First-principles data

Formula, Symmetry, Functional, Result
MgRh2Bi2, Pmmn, DFT (r2SCAN), 4d-projected electron count per Rh site in the occupied bands 8.6; DOS-weighted average of E − EF over occupied Rh 4d states -2.43 eV; 6s-projected electron count per Bi site in the occupied bands 1.8; DOS-weighted average of E − EF over occupied Bi 6s states -11.52 eV; 6p-projected electron count per Bi site in the occupied bands 3.3; DOS-weighted average of E − EF over occupied Bi 6p states -3.87 eV
HfPd5Si, P4/mmm, DFT (r2SCAN), modulus of rigidity 70.5 GPa; Young's modulus 188 GPa; Poisson's ratio (μ) 0.33; density 11.3 g cm⁻³; incompressibility K 189 GPa; universal anisotropy index A^U 0.31